Calculated properties

DD-PBE0 on HSE06 geometries predicts that a Zn-on-Sn substitution in rutile SnO2 [P4_2/mnm] (charge +1, spin 3/2, about Cs symmetry, nucleus: Sn with 6 O at 2.02 to 2.18 Å, 3.7 Å from the atom with the most spin, mean of 2 alike) (remark: a lower, rearranged state exists; the isotropic part lacks core polarization) has an isotropic ¹¹⁹Sn hyperfine coupling constant A_iso of 47.1 MHz and an A_dip(¹¹⁹Sn) (A∥ = A_iso + 2A_dip) of 1.98 MHz.